Computed values

At the r2SCAN level, an O atom (bonded to 3 In and 1 Zn; 3.63 Å from the defect) at an O vacancy (charge +2; the missing O was bonded to 2 In and 2 Zn; nearest metals Zn at 2.1 Å, In at 2.4 Å, Zn at 2.5 Å, In at 2.7 Å and In at 3.2 Å) in amorphous In-Zn mixed oxide with a molar In-to-Zn ratio of 2:1 (remark: not checked against measurements; a learned potential made the glass; without the cell's charged background, about 0.2 eV higher per unit of positive charge; with the core hole its sign may differ) shows an initial-state O 1s binding-energy shift (relative to its element's mean in the defect-free film) of 0.11 eV and an initial-state O 1s binding-energy shift (relative to the same atom without the defect) of 0.11 eV.

According to RPBE//rev-vdW-DF2, *CH3CHC → *CH2CHC + *H over Ir(100) has an activation barrier from the adsorbed reactant of 0.83 eV.

According to HSE06 ΔSCF on r2SCAN+rVV10 geometries, a surface O atom (bonded to 2 Hf, and to Hf of the adsorbate; 2.2 Å below the adsorbate-free surface's top heavy atom) beside the adsorbed product of the step O-H* + O-Hf(NMe2)3* → (O)2Hf(NMe2)2* + HNMe2 (earlier: Hf(NMe2)4 binds at O-H and loses NMe2 as HNMe2) on HfO2 (amorphous, 6.7 surface OH per nm²) (coverage 0.84 per nm²) (remark: its lab check passed, but had no case like this; one small patch, and a learned potential made the glass; the product may have lower forms) has a core-level O 1s binding energy (from the vacuum level of the adsorbate-free surface, calibrated to one measured line) of 534.23 eV and a core-level O 1s binding-energy shift (relative to the substrate's own line) of -0.12 eV.

According to PBEsol on HSE06 geometries, an Os substitutional on Zn in zincite (zinc oxide) (charge +1, spin 3/2, about Cs symmetry, nucleus: Zn with 4 O at 1.95 Å, 3.47 Å from the atom with the most spin, mean of 2 alike) (remark: the ground state is unsure) has a quadrupole coupling eQVzz/h of ⁶⁷Zn of 11.5 MHz and a net spin on the atom (in its Voronoi cell) of 0.021 electrons.

According to r2SCAN, a Ga atom (bonded to 4 O at 1.77 to 1.94 Å) in amorphous In-Ga mixed oxide with a molar In-to-Ga ratio of 1:2 (defect-free, quenched sample 4) (remark: such values missed their lab check; a learned potential made the glass) has a quadrupole coupling C_Q of ⁷¹Ga of 22.5 MHz and a field-gradient asymmetry η of 0.89.

At the r2SCAN level, an O atom (neighbours Zn at 1.95 Å (which has 3 O), Ga at 1.97 Å (5 O), Zn at 2.02 Å (5 O), In at 2.26 Å (4 O); H at 2.12 Å; 2.12 Å from the defect) at an O vacancy with one H 3.9 Å away (charge 0; as H on metal; the missing O was bonded to 1 In, 2 Ga and 1 Zn; the metals nearest to the vacant site are In at 2.0 Å, Zn at 2.3 Å, Zn at 2.4 Å, In at 2.6 Å and Zn at 3.5 Å) in a-InGaZnO4 (low density, 5.24 g/cc) (remark: not checked against measurements; a learned potential made the glass; it may ionize in a larger cell; this form is never the stable one in HSE06) shows an isotropic ¹⁷O hyperfine coupling of -76.0 MHz, a principal ¹⁷O hyperfine value (smallest in size) of -66.0 MHz, a principal ¹⁷O hyperfine value (middle in size) of -66.0 MHz and a principal ¹⁷O hyperfine value (largest in size) of -95.0 MHz.

At the r2SCAN molecular dynamics level, a knocked-on sulfur atom in molybdenum disulfide (2H polytype, bonded to 3 Mo, 150-atom cell at 0 K, at r2SCAN+rVV10's lattice, kicked along [0.7 0.3 -1 0.48], 31° from pointing at a bonded neighbour, on a line that passes 0.8 Å from the S atom 4.4 Å ahead) shows a farthest excursion of the struck atom (after a recoil of 42.8 eV) of 5.15 Å, a farthest excursion of the struck atom (after a recoil of 46.9 eV) of 5.71 Å and a farthest excursion of the struck atom (after a recoil of 51.4 eV) of 6.92 Å.

According to HSE06 ΔSCF on r2SCAN geometries, the C-C pair (C_P–C_P) in zinc blende indium phosphide (F-43m) (charge +2, atom: C with 1 C at 1.26 Å and 1 In at 2.32 Å, part of the defect) (remark: such values missed their lab check; one k-point can split like atoms by about 0.3 eV) has a core-level C 1s binding-energy shift (relative to C on P's site at charge -1) of 2.32 eV.